First-principles data

| formula | space group | functional | remark | hole mass (harmonic mean over directions) [m_e] |
|---|---|---|---|---|
| Ba3Ta2O8 | R-3m | DFT-PBEsol | doubtful | 3.454 |